compound	symmetry	case	functional	volume [Å3/atom]
Mn10Fe2InGa3	Pm, No. 6	-	PBE	13
ScLuTa2O8	P2, No. 3	+3% uniaxial deformation along [001]	PET-OMat-S (machine-learned potential)	12